Calculations on ScAcCs2Te4 (P2/m, #10) with r2SCAN+rVV10 yield a density-of-states mass of conduction electrons of 1.1 m0, a CB effective density of states at 300 K of 3e+19 cm⁻³, an energy of the next conduction band above the lowest one of 0.05 eV, an effective mass of a hole (m*_h) of 0.63 m0, a m*_DOS,h of 0.85 m0 and an effective DOS N_v (T = 300 K) of 2e+19 cm⁻³.